Calculated properties

We ran PBEsol ΔSCF on r2SCAN+rVV10 geometries on a surface O atom (bonded to Ir, and to Ta of the adsorbate; 0.8 Å above the adsorbate-free surface's top heavy atom) beside reacted TaCl5 (split into Cl4Ta (on Ir and O) and Cl (on Ir)) on Ir(111), with a quarter layer of O in fcc hollows (2×2) (coverage 0.98 per nm²) (remark: its lab check passed, but had no case like this; other products may be lower) and found that its BE(O 1s) relative to the Fermi edge with single-line experimental calibration is 529.92 eV.
We ran HSE06 on the Ge$_{Al}$ defect in MgAl$_{2}$O$_{4}$ spinel (Fd$\bar{3}$m) (using elemental reference phases for the atomic chemical potentials) (remark: not checked against measurements) and found that its defect formation energy at mid-gap is 4.19 eV, its favoured charge state with the Fermi energy at the middle of the band gap is 1 e, its charge-state +1 formation energy (E$_{F}$ at the VB maximum) is 0.60 eV and its charge-state -1 formation energy (E$_{F}$ at the VB maximum) is 11.57 eV.
We ran r2SCAN-D4//ωB97X-D3(BJ) on gaseous BaI (name: barium monoiodide) (remark: not checked against measurements; the neutral has a lower form) and found that its vertical IP is 4.88 eV and its EA_adiab is 0.92 eV.
We ran LAK on r2SCAN geometries on an O atom (bonded to 3 In; 2.86 Å from the defect) at interstitial H (charge +1; as a hydroxyl; nearest metals Ga at 2.4 Å, In at 2.7 Å, In at 2.8 Å, Ga at 2.9 Å and Zn at 3.0 Å) in amorphous In-Ga-Zn oxide (In:Ga:Zn = 2:1:1) (remark: such values missed their lab check; a learned potential made the glass) and found that its C_Q(¹⁷O) is 4.43 MHz.
We ran PBEsol on w-GaN:Sc with Sc at 4.17% of cation sites (0 GPa, Ga$_{46}$Sc$_{2}$N$_{48}$ quasirandom supercell, single configuration, one polar domain) (remark: the same calculation in r2SCAN+rVV10 missed its lab check) and found that its d$_{33}$ is 3.2 pm/V, its d$_{31}$ is -1.6 pm/V, its d$_{15}$ is -3.3 pm/V and its piezoelectric strain coefficient d33,f of a laterally clamped film, along c is 2.31 pm/V.
We ran rev-vdW-DF2 on adsorbed MoF on Mo(111) (remark: this method missed its lab check) and found that its formation energy relative to Mo(s), HF(g) and H$_{2}$(g) is -1.57 eV.
We ran HSE06 ΔSCF on r2SCAN+rVV10 geometries on a Cl atom (in HCl, which has no bond to the surface; bonded to H) of reacted PCl3 (split into Cl2P (on O) and HCl (with H from the slab, with no bond to the surface)) on amorphous Al$_{2}$O$_{3}$ with a surface OH density of 7.2 nm⁻² (surface coverage 0.90 nm⁻²) (remark: not checked against measurements; one small patch, and a learned potential made the glass; the surface is metastable, as it has a lower form; other products may be lower) and found that its ΔBE(Cl 2p3/2) vs. Cl bonded to P in PCl$_{3}$(g) is -0.32 eV.
We ran ωB97M-V//ωB97X-D3(BJ) on the gas-phase ion-pair formation e⁻ + Ru(EtCp)Me(CO)2 → Ru(EtCp)Me(CO)⁻ + CO⁺ + e⁻ (remark: not checked against measurements) and found that its thermochemical onset at 0 K is 14.87 eV.
When AlH$_{2}$(CH$_{3}$)* → AlH$_{2}$* + CH$_{3}$* on Al-terminated Al$_{3}$Ta(110) is calculated with rev-vdW-DF2 (remark: this method puts whole depositions too far uphill), the reaction energy at infinite separation of the adsorbed species is 0.79 eV.
We ran r2SCAN+rVV10 on a free-standing (111) film of 4 cation layers cut from non-polar orthorhombic (Pbcn) Hf0.5Zr0.5O2 (indexed on a 4.9 × 5.7 × 5.2 Å cell, Hf and Zr in alternate planes, bare) (remark: not checked against measurements; it may have no barrier to the lower form; only metastable; the k-mesh can miss a band edge) and found that its ionization energy of the surface with the higher vacuum level is 7.04 eV, its ionisation potential referenced to the lower of the two faces' vacuum levels is 6.92 eV, its χ (face with higher E$_{vac}$) is 2.74 eV, its EA (lower-vacuum-level face) is 2.62 eV and its computed energy band gap (counting any surface states) is 4.30 eV.
We ran PBE0-D3(BJ) on r2SCAN+rVV10 geometries on the reaction Ti-O + H2O → Ti-OH + H-O of one molecule with one Ti-O bond in non-crystalline TiSi$_{2}$O$_{6}$ (one typical bond, r(Ti–O) = 1.8 Å, CN(attacked Ti) = 5 O, CN(leaving O) = 1 Si + 1 Ti, θ at O = 123° relative to the bond) (remark: a learned potential made the glass; the attacked bond doesn't fully break) and found that its computed Γ-point band gap of the product supercell is 5.69 eV.
We ran transition-state theory on r2SCAN+rVV10 on the reaction CF3C2H4SH → C3H4F3S* + H* (by S-H scission, opening one of the surface's Si-O bonds) on OH-terminated amorphous SiO$_{2}$ (4.1 OH nm⁻²) (supercell area 1.45 nm², p$_{gas}$ = 10 Pa) (remark: this method missed its lab check on sticking probabilities; a lower path may exist; one patch of a glass that a learned potential made; the slab has a lower form; with estimated vibrations) and found that its lg(A/s⁻¹) for the forward reaction of the adsorbed reactant, T = 250 °C is 12.0 and its lg(k/s⁻¹) for the reaction starting from the adsorbed state, 250 °C is -2.5.
When the band of the N-H stretch of hydrogen-bonded NH bonded to two Si (the higher in wavenumber of 2 such; one mode per cell) at the reacting site after the step N-H* + SiMe3Cl → N-SiMe2Cl* + CH4 on β-Si3N4(0001) with 6.0 NH2 and 6.0 NH per nm² (1.5 nm² cell) is calculated with rev-vdW-DF2 (remark: such values missed their lab check in r2SCAN+rVV10; the product may have lower forms), the ν̃_harm is 3181 cm-1.
When the P$_{i}$ defect in tetragonal PbTiO$_{3}$ (P4mm) (using elemental reference phases for the atomic chemical potentials) is calculated with rev-vdW-DF2 with HSE06 band edges (remark: a lower state may be missing; not checked against measurements), the defect formation energy at mid-gap is 1.55 eV and the favoured charge state with the Fermi energy at the middle of the band gap is 3 e.
We ran optB88-vdW//r2SCAN+rVV10 on the reaction Ru(cymene)(chd) → Ru(cymene)* + chd* (Ru(cymene)(chd) = (1,3-cyclohexadiene)(p-cymene)ruthenium) at a full inhibitor layer of butanethiol (bound by BuSH → C4H9S* + ½ H2; 5.7 per nm²) on clean Ru(0001) (1.57 nm² periodic slab model) (remark: not checked against measurements; a surface atom is drawn up, over an unknown barrier; from a constrained structure, not a true saddle; its electronic state is in doubt) and found that its ΔE$_{TS}$ (vs. separated reactants) is 7.52 eV, its activation barrier from the adsorbed state is 8.41 eV and its ΔE$_{TS}$, inhibited minus uninhibited surface, each at its best site is 9.58 eV.
We ran rev-vdW-DF2 on the elementary step SiCl$_{3}$I* + * → SiCl$_{3}$* + I* on NbSi$_{2}$(10$\bar{1}$2) with Si termination (remark: not checked against measurements) and found that its reaction energy at infinite separation of the adsorbed species is -1.43 eV.
When the dissociative attachment process e + RuO$_{2}$I$_{2}$ → I⁻ + RuO$_{2}$I in the gas phase is calculated with PBE0-D3(BJ)//ωB97X-D3(BJ) (remark: not checked against measurements), the thermochemical onset at 0 K is -1.34 eV.
We ran optB88-vdW//rev-vdW-DF2 on an adlayer of CN on the Si-terminated (110) surface of Mo$_{5}$Si$_{3}$ (periodic surface cell of 1.01 square nanometres) (remark: not checked against measurements; the surface itself rearranges; at best metastable in rev-vdW-DF2; may be far too high, as forms that rebuild the surface were set aside) and found that its mean energy of formation per adspecies at a surface density of 13.9 nm⁻², relative to CH$_{4}$(g), NH$_{3}$(g) and H$_{2}$(g) is 2.95 eV and its mean energy of formation per adspecies at a surface density of 14.9 nm⁻², relative to CH$_{4}$(g), NH$_{3}$(g) and H$_{2}$(g) is 3.15 eV.
We ran LDA on Ruddlesden-Popper Sr2TiO4 ((001) film at -0.5% biaxial strain, space group I4/mmm, the ideal Ruddlesden-Popper cell's axes a ≤ b, single domain at 0 K and fixed strain) (remark: the same calculation in r2SCAN+rVV10 missed its lab check) and found that its out-of-plane dielectric constant between fields of ±1 MV/cm is 19.1, its out-of-plane induced polarization at 1 MV/cm is 1.60 μC/cm² and its energy density ∫E dP on charging to 1 MV/cm along the surface normal is 0.80 J/cm³.
We ran rev-vdW-DF2 on solid Ru(tfac)2(CO)2 (disordered molecular crystal modeled as ordered, space group P$\bar{1}$, 2 formula units in the primitive cell) (remark: this method missed its lab check on differences between like compounds) and found that its ΔZPE of sublimation is -3.1 kJ mol⁻¹.
When TiSi$_{2}$ (Fddd) (structure type C54, axis convention c > a > b, shear plane (011), shear direction [0$\bar{1}$1], other σ$_{ij}$ = 0) is calculated with r2SCAN, the separation of the neighboring silicon atoms pulled apart most when sheared to 17.5% strain is 2.712 angstrom, the separation of the neighboring silicon atoms pulled apart most when sheared to 21% strain is 2.767 angstrom, the separation of the neighboring silicon atoms pulled apart most when sheared to 24.5% strain is 2.825 angstrom, the separation of the neighboring silicon atoms pulled apart most when sheared to 26.2% strain is 2.855 angstrom and the separation of the neighboring silicon atoms pulled apart most when sheared to 28% strain is 2.886 angstrom.
When a regular silicon-silicon bond close to the Si(001)/nitrided SiO$_{2}$ interface (1.2 Å into the Si from interface 1, total charge 0, reaction: Si-Si + HCl → Si-Cl + H-Si) is calculated with HISS (remark: one path at one site in one model; a route with other bond changes is lower; more than one step, with one saddle converged; not checked against measurements), the saddle-point energy relative to the neutral site and HCl at infinite separation is 1.94 eV.
When an ordered monolayer of the phosphonic acid C18H39O3P (R-PO(OH)2 → RPO3H* + H*, R = octadecyl, H* on a surface anion) on bare monoclinic WO3(001) (1.84 molecules per nm², 1 per cell) is calculated with rev-vdW-DF2 (remark: not checked against measurements; protons moved, so the layer isn't quite the equation's product), the ΔE$_{rxn}$ per molecule (vs uncoated surface + gas, negative if favourable) is -3.29 eV and the monolayer formation energy per unit area from the uncoated surface and the gas (negative if favourable) is -6.1 eV/nm².
When [Pt(C$_{2}$O$_{4}$)(H$_{2}$O)$_{2}$] in water (square planar, singlet, ligand bound by 2 carboxyl O; ligand, in any protonation state: oxalate) is calculated with B3LYP-D4/C-PCM with 12 explicit outer waters, the mean Pt–O_carboxyl distance is 2.016 angstrom, the mean Pt–O(water) bond distance is 2.048 angstrom, the number of hydrogen bonds donated to outer-sphere water molecules is 4 and the number of hydrogen bonds accepted from outer-sphere water molecules is 4.
When the Li$_{Al}$ defect in AlAs (1×10²⁰ cm⁻³ of defects in the -2 charge state, neglecting phonon-carrier scattering) is calculated with HSE06 (partly with r2SCAN force constants) + T-matrix and Boltzmann transport (remark: the same calculation in r2SCAN missed its lab check on dopants that give free carriers; the defect's scattering is probably a little low; the change in the bonds probably reaches beyond the atoms calculated), the average phonon-defect scattering rate at 0.5 THz is 0.025 ns⁻¹, the average phonon-defect scattering rate at 1 THz is 0.45 ns⁻¹, the average phonon-defect scattering rate at 1.5 THz is 3.0 ns⁻¹, the average phonon-defect scattering rate at 2 THz is 21 ns⁻¹, the average phonon-defect scattering rate at 3 THz is 76 ns⁻¹ and the average phonon-defect scattering rate at 4 THz is 63 ns⁻¹.
When an O atom (bonded to 2 Ga and 1 Zn; 3.57 Å from the defect) at an O vacancy (charge 0; the missing O was bonded to 1 In, 1 Ga and 1 Zn; nearest metals Ga at 1.5 Å, Zn at 1.8 Å, In at 1.8 Å, In at 3.4 Å and Zn at 3.4 Å) in a-InGaZnO$_{4}$ (cooling rate 3 K/ps) is calculated with LAK on r2SCAN geometries (remark: such values missed their lab check; a learned potential made the glass), the C_Q(¹⁷O) is 4.21 MHz.
When Hf(NEtMe)4 adsorbed on a free monolayer of MoS2 (0.72 intact molecules per nm²) is calculated with ωB97M-V//r2SCAN+rVV10 (remark: not checked against measurements), the adsorption energy E$_{ads}$ (negative = exothermic) is -1.03 eV.
We ran optB88-vdW//rev-vdW-DF2 on CH$_{3}$C* dissociation to CH$_{2}$C* + H* over the Ru/Si-terminated CsCl-type RuSi(110) slab (remark: not checked against measurements) and found that its reaction energy at infinite separation of the adsorbed species is 0.09 eV.
When the aqueous-phase reaction Si(GeH$_{3}$)(SiH$_{3}$)(OH)-SiH$_{3}$ + HF$_{2}$⁻ (Si–Si cleavage, SiGe cluster model) (3 additional explicit waters, etchant concentration 1 mol/L, associative mechanism, alternative to the lowest-energy path located) is calculated with r2SCAN-D4/SMD//B3LYP-D4 (remark: this method missed its lab check), the Gibbs free energy of activation ΔG‡ at 25 °C for the greatest climb from the reactants or any previously reached minimum is 82.8 kJ mol⁻¹.
We ran RPBE//rev-vdW-DF2 on BH adsorbed on Rh(211) (periodic surface cell of 1.07 square nanometres) and found that its ΔE$_{f}$ per adsorbate at 0.9 nm^-2 vs. BH$_{3}$(g) and H$_{2}$(g), mean is -1.98 eV, its ΔE$_{f}$ per adsorbate at 3.7 nm^-2 vs. BH$_{3}$(g) and H$_{2}$(g), mean is -1.89 eV, its ΔE$_{f}$ per adsorbate at 5.6 nm^-2 vs. BH$_{3}$(g) and H$_{2}$(g), mean is -1.83 eV, its ΔE$_{f}$ per adsorbate at 11.2 nm^-2 vs. BH$_{3}$(g) and H$_{2}$(g), mean is -1.63 eV, its ΔE$_{f}$ per adsorbate at 16.9 nm^-2 vs. BH$_{3}$(g) and H$_{2}$(g), mean is -1.47 eV and its ΔE$_{f}$ per adsorbate at 18.7 nm^-2 vs. BH$_{3}$(g) and H$_{2}$(g), mean is -1.40 eV.
When the band of the skeletal bend at C bonded to four Si (mixed with the motion of the slab's own bonds; one mode per cell) at the reacting site after the step Si2H6(g) → Si2H5* + H* (at the two atoms of one dimer (bare Si and bare C)) on bare silicon (001) surface with a 2×1 reconstruction (slab model with a cell area of 2.4 nm²) is calculated with r2SCAN+rVV10 (remark: not checked against measurements; this method's intensities are noisy on Si and Ge, and weak ones by twofold or more; the product may have lower forms), the out-of-plane IR intensity per cell is 0.1 km/mol.
When the gas-phase dissociative ionization e⁻ + HCS → CS + H⁺ + 2 e⁻ is calculated with CCSD(T)//ωB97X-D3(BJ) (remark: not checked against measurements), the thermochemical onset at 0 K is 15.71 eV.